1. zinc monoxide (ZnO), substitutional Ag impurity at the Zn site paired with a substitutional N impurity at the O site, charge +2, spin 1, about Cs symmetry, nucleus: O with 4 Zn at 1.91 to 2.06 Å, 4.68 Å from the atom with the most spin: r2SCAN on HSE06 geometries (remark: in a test radical the isotropic part was over 25% off the all-electron value) isotropic part of the ¹⁷O hyperfine tensor 3.05 MHz, ¹⁷O anisotropic HFCC A_aniso (A∥ = A_iso + 2A_aniso) 0.82 MHz
2. beta-Ga2O3 in C2/m, Li on Ga's site, charge +1, spin 3/2, on the Ga site with 4 O at a mean 1.84 Å, about Cs symmetry, nucleus: O with 2 Ga at 1.89 to 2.01 Å and 1 Li at 1.92 Å, 2.98 Å from the atom with the most spin, mean of 2 alike: HSE06 hybrid DFT (remark: the ground state is unsure) isotropic part of the ¹⁷O hyperfine tensor -20.3 MHz, ¹⁷O anisotropic HFCC A_aniso (A∥ = A_iso + 2A_aniso) -41.5 MHz, ¹⁷O quadrupole coupling constant -12.2 MHz, EFG asymmetry (V_xx − V_yy)/V_zz 0.52, Voronoi atomic spin population ρ 0.816 electrons, l = 0 projected spin population in the atom's PAW sphere 0.013 electrons
3. sapphire (aluminium oxide), substitutional Ge impurity at the Al site paired with a substitutional Mg impurity at the Al site, charge -1, spin 1/2, about C3 symmetry, nucleus: O with 2 Al at 1.83 to 1.84 Å, 1 Ge at 2.02 Å and 1 Mg at 2.11 Å, 2.02 Å from the atom with the most spin, mean of 3 alike: HSE06 hybrid DFT (remark: this charge is never the stable one) isotropic part of the ¹⁷O hyperfine tensor -55.4 MHz, ¹⁷O anisotropic HFCC A_aniso (A∥ = A_iso + 2A_aniso) -9.80 MHz, ¹⁷O quadrupole coupling constant 3.37 MHz, EFG asymmetry (V_xx − V_yy)/V_zz 0.62, Voronoi atomic spin population ρ 0.058 electrons, l = 0 projected spin population in the atom's PAW sphere 0.006 electrons
4. monoclinic HfO2 in P21/c, Al on Hf's site next to S on O's site, charge 0, spin 1/2, on the O site with 3 Hf at a mean 2.08 Å, about C1 symmetry, nucleus: O with 3 Hf at 2.05 to 2.14 Å, 2.67 Å from the atom with the most spin: r2SCAN on HSE06 geometries (remark: this charge is never the stable one; in a test radical the isotropic part was over 25% off the all-electron value) isotropic part of the ¹⁷O hyperfine tensor -12.4 MHz, ¹⁷O anisotropic HFCC A_aniso (A∥ = A_iso + 2A_aniso) -8.61 MHz
5. hexagonal La2O3 in P-3m1, Cr on La's site, charge 0, spin 3/2, about Cs symmetry, nucleus: O with 1 Cr at 1.94 Å and 3 La at 2.47 to 2.54 Å, 1.94 Å from the atom with the most spin: DD-PBE0 on HSE06 geometries isotropic part of the ¹⁷O hyperfine tensor -6.72 MHz, ¹⁷O anisotropic HFCC A_aniso (A∥ = A_iso + 2A_aniso) 2.42 MHz, ¹⁷O quadrupole coupling constant 1.02 MHz, Voronoi atomic spin population ρ 0.041 electrons
6. sinoite (disilicon dinitride oxide), substitutional Al impurity at the Si site paired with a substitutional Al impurity at the Si site, charge -1, spin 1/2, about C1 symmetry, nucleus: O with 1 Si at 1.59 Å and 1 Al at 1.70 Å, 2.81 Å from the atom with the most spin: HSE06 hybrid DFT isotropic part of the ¹⁷O hyperfine tensor -10.4 MHz, ¹⁷O anisotropic HFCC A_aniso (A∥ = A_iso + 2A_aniso) -2.62 MHz, ¹⁷O quadrupole coupling constant -3.42 MHz, EFG asymmetry (V_xx − V_yy)/V_zz 0.17, Voronoi atomic spin population ρ 0.014 electrons, l = 0 projected spin population in the atom's PAW sphere 0.001 electrons
7. rutile (titanium(IV) oxide), substitutional Ir impurity at the Ti site, charge +1, spin 1, about D2h symmetry, nucleus: O with 3 Ti at 1.88 to 1.99 Å, 5.39 Å from the atom with the most spin, mean of 4 alike: r2SCAN on HSE06 geometries (remark: in a test radical the isotropic part was over 25% off the all-electron value) isotropic part of the ¹⁷O hyperfine tensor -0.37 MHz, ¹⁷O anisotropic HFCC A_aniso (A∥ = A_iso + 2A_aniso) -0.43 MHz
8. α-quartz SiO2 in P3221, Ge on Si's site next to S on O's site, charge +1, spin 1/2, about C1 symmetry, nucleus: O with 2 Si at 1.62 to 1.63 Å, 3.04 Å from the atom with the most spin: r2SCAN on HSE06 geometries (remark: in a test radical the isotropic part was over 25% off the all-electron value) isotropic part of the ¹⁷O hyperfine tensor -15.0 MHz, ¹⁷O anisotropic HFCC A_aniso (A∥ = A_iso + 2A_aniso) -5.99 MHz
9. monoclinic zirconium oxide in No. 14, substitutional Mn impurity at the Zr site, charge -2, spin 5/2, about C1 symmetry, nucleus: O with 3 Zr at 2.11 to 2.20 Å and 1 Mn at 2.23 Å, 2.23 Å from the atom with the most spin, mean of 2 alike: PBEsol on HSE06 geometries isotropic part of the ¹⁷O hyperfine tensor -6.43 MHz, ¹⁷O anisotropic HFCC A_aniso (A∥ = A_iso + 2A_aniso) -0.89 MHz, ¹⁷O quadrupole coupling constant -0.74 MHz, Voronoi atomic spin population ρ 0.043 electrons
10. C-type yttrium(III) oxide, substitutional Zr impurity at the Y site, charge 0, spin 1/2, on the Y site with 6 O at a mean 2.28 Å, about C3 symmetry, nucleus: O with 1 Zr at 2.17 Å and 3 Y at 2.26 to 2.32 Å, 2.17 Å from the atom with the most spin, mean of 3 alike: r2SCAN on HSE06 geometries (remark: in a test radical the isotropic part was over 25% off the all-electron value) isotropic part of the ¹⁷O hyperfine tensor -10.3 MHz, ¹⁷O anisotropic HFCC A_aniso (A∥ = A_iso + 2A_aniso) -3.83 MHz
11. hafnon (hafnium(IV) silicate), substitutional Cu impurity at the Hf site, charge -2, spin 1/2, about C2v symmetry, nucleus: O with 1 Si at 1.63 Å and 2 Hf at 2.11 to 2.30 Å, 4.49 Å from the atom with the most spin, mean of 2 alike: PBEsol on HSE06 geometries isotropic part of the ¹⁷O hyperfine tensor -3.17 MHz, ¹⁷O anisotropic HFCC A_aniso (A∥ = A_iso + 2A_aniso) -1.71 MHz, ¹⁷O quadrupole coupling constant -2.75 MHz, Voronoi atomic spin population ρ 0.010 electrons
12. hafnium zirconate (HfZrO4) in No. 7, substitutional Al impurity at the Hf site paired with a substitutional Si impurity at the Hf site, polar orthorhombic phase, Hf and Zr in alternate (001) planes, charge 0, spin 1/2, about C1 symmetry, nucleus: O with 2 Hf at 2.04 to 2.13 Å and 1 Zr at 2.15 Å, 4.85 Å from the atom with the most spin: r2SCAN on HSE06 geometries (remark: a lower, rearranged state exists; in a test radical the isotropic part was over 25% off the all-electron value) isotropic part of the ¹⁷O hyperfine tensor -5.17 MHz, ¹⁷O anisotropic HFCC A_aniso (A∥ = A_iso + 2A_aniso) -3.88 MHz
13. tetragonal strontium titanium oxide in No. 140, substitutional Mn impurity at the Ti site, charge 0, spin 3/2, about C1 symmetry, nucleus: O with 1 Mn at 1.86 Å, 1 Ti at 2.07 Å and 4 Sr at 2.68 to 2.76 Å, 1.86 Å from the atom with the most spin, mean of 2 alike: r2SCAN on HSE06 geometries (remark: some of the distortion may be the host's own; its structure isn't quite that of the measured centre; in a test radical the isotropic part was over 25% off the all-electron value) isotropic part of the ¹⁷O hyperfine tensor -2.11 MHz, ¹⁷O anisotropic HFCC A_aniso (A∥ = A_iso + 2A_aniso) 3.78 MHz
14. magnesium monoxide (MgO), substitutional F impurity at the O site paired with a substitutional Sc impurity at the Mg site, charge +1, spin 1/2, about C2v symmetry, nucleus: O with 6 Mg at 2.08 to 2.15 Å, 3.63 Å from the atom with the most spin, mean of 4 alike: DD-PBE0 on HSE06 geometries isotropic part of the ¹⁷O hyperfine tensor -0.93 MHz, ¹⁷O anisotropic HFCC A_aniso (A∥ = A_iso + 2A_aniso) -0.32 MHz, ¹⁷O quadrupole coupling constant 0.40 MHz, Voronoi atomic spin population ρ 0.002 electrons
15. zircon-type ZrSiO4, substitutional La impurity at the Zr site, charge 0, spin 1/2, about C1 symmetry, nucleus: O with 1 Si at 1.64 Å and 2 Zr at 2.14 to 2.28 Å, 2.72 Å from the atom with the most spin: DD-PBE0 on HSE06 geometries (remark: the defect's images may have set the spin's place) isotropic part of the ¹⁷O hyperfine tensor -5.11 MHz, ¹⁷O anisotropic HFCC A_aniso (A∥ = A_iso + 2A_aniso) -2.16 MHz, ¹⁷O quadrupole coupling constant 3.19 MHz, Voronoi atomic spin population ρ 0.011 electrons
16. cubic indium sesquioxide, substitutional N impurity at the O site paired with a substitutional Zn impurity at the In site, charge -1, spin 1/2, on the In site with 6 O at a mean 2.19 Å, about C1 symmetry, nucleus: O with 3 In at 2.13 to 2.22 Å and 1 Zn at 2.20 Å, 2.92 Å from the atom with the most spin: PBEsol on HSE06 geometries isotropic part of the ¹⁷O hyperfine tensor -5.92 MHz, ¹⁷O anisotropic HFCC A_aniso (A∥ = A_iso + 2A_aniso) -5.29 MHz, ¹⁷O quadrupole coupling constant 1.61 MHz, Voronoi atomic spin population ρ 0.030 electrons
17. α-quartz germanium oxide, substitutional Al impurity at the Ge site paired with a substitutional Si impurity at the Ge site, charge +1, spin 1, about C1 symmetry, nucleus: O with 1 Si at 1.70 Å and 1 Al at 1.82 Å, 2.87 Å from the atom with the most spin: DD-PBE0 on HSE06 geometries isotropic part of the ¹⁷O hyperfine tensor -28.1 MHz, ¹⁷O anisotropic HFCC A_aniso (A∥ = A_iso + 2A_aniso) -63.7 MHz, ¹⁷O quadrupole coupling constant -13.9 MHz, Voronoi atomic spin population ρ 0.841 electrons
18. rutile SnO2 in P42/mnm, Tc on Sn's site, charge +1, spin 1, about C2h symmetry, nucleus: O with 3 Sn at 2.05 to 2.08 Å, 3.79 Å from the atom with the most spin, mean of 4 alike: HSE06 hybrid DFT isotropic part of the ¹⁷O hyperfine tensor -4.00 MHz, ¹⁷O anisotropic HFCC A_aniso (A∥ = A_iso + 2A_aniso) -0.60 MHz, ¹⁷O quadrupole coupling constant 6.69 MHz, EFG asymmetry (V_xx − V_yy)/V_zz 0.18, Voronoi atomic spin population ρ 0.009 electrons, l = 0 projected spin population in the atom's PAW sphere 0.001 electrons